Simulation summary

- fluorinated anatase TiO2(101), with 5.2 terminal F and 5.2 bridging F per nm²: PBEsol ΔSCF on r2SCAN+rVV10 geometries (remark: its lab check passed, but had no case like this; its calibration, in a metal, may not carry over) core-level Ti 2p3/2 binding energy (interior line, about 8 Å deep, from the vacuum level, calibrated to one measured line) 464.58 eV
- pristine TiN (100) facet, surface Ti atom (bonded to H and 5 N; 0.1 Å above the adsorbate-free surface's top heavy atom) beside reacted HBr (split into Br (on Ti) and H (on Ti)), coverage 0.86 per nm²: r2SCAN ΔSCF on r2SCAN+rVV10 geometries (remark: its lab check passed, but had no case like this; its calibration, in a metal, may not carry over; other products may be lower) core-level Ti 2p3/2 binding energy (from the Fermi level, calibrated to one measured line) 455.01 eV
- bare TiSi₂ (001) substrate (C54 phase), surface Ti atom (bonded to 8 Si, and to P of the adsorbate; level with the adsorbate-free surface's top heavy atom) beside intact adsorbed PH3, coverage 0.64 per nm²: PBEsol ΔSCF on r2SCAN+rVV10 geometries (remark: its lab check passed, but had no case like this; the thin slab distorts; the surface is metastable, as it has a lower form; its calibration, in a metal, may not carry over; at best metastable, as a reacted form is lower) core-level Ti 2p3/2 binding energy (from the Fermi level, calibrated to one measured line) 453.69 eV
- amorphous HfO2 between TiN(001) electrodes with 5.2 more O per nm², Ti atom (bonded to 5 O at 1.87 to 2.16 Å and 1 N at 2.04 Å; 3.2 Å from the defect's centre; 2.0 Å into the amorphous HfO2 from the electrode's outer plane) at Al on N's site (0.7 Å outside the electrode's outer plane) in a stack: PBEsol ΔSCF on r2SCAN geometries (remark: atoms' shifts narrowly missed their lab check; one small model of the interface; the stack has a lower, rebuilt form; includes a wider rearrangement of the stack; atoms move off their sites; a final state screened by an electron from the metal, up to 1 eV under the poorly screened one) core-level Ti 2p3/2 binding energy (from the Fermi level, calibrated to one measured line) 456.50 eV, core-level Ti 2p binding-energy shift (relative to the mean line inside the electrode without the defect) 0.99 eV, initial-state part of the Ti 2p shift (relative to the mean line inside the electrode without the defect) 0.88 eV, final-state (screening) part of the Ti 2p shift (relative to the mean line inside the electrode without the defect) 0.11 eV